We ran DD-RSH-CAM on CaZnPH [P63mc] and found that its computed band gap is 1.7 eV.

We ran DFT-LDA on Ba2Ca2ZnCd [Amm2] and found that its computed band gap is 0.0 eV.

We ran SCAN on body-centered cubic aluminum (at 10 GPa) and found that its computed band gap is 0.0 eV. Experiment gives Al (Fm-3m) at ambient pressure a band gap of 0 eV (a metal, no gap).

When LuSbO4 [I41/a] is calculated with r2SCAN meta-GGA, the computed band gap is 3.0 eV.

When CsLuCl2Br2 [R3m] (at 0.5 GPa) is calculated with HSE06@PBE, the computed band gap is 5.6 eV.

We ran PBEsol+DMFT on HfMnAg intermetallic [I4mm] and found that its computed band gap is 0.0 eV.

When In5As2P2Sb [P1] (P1 order with 67% unlike pairs) is calculated with r2SCANh, the computed band gap is 0.9 eV.

When Fe5Co2Ni [Cmm2] (-2% uniaxial strain along [100]) is calculated with DFT (PBEsol), the computed band gap is 0.0 eV.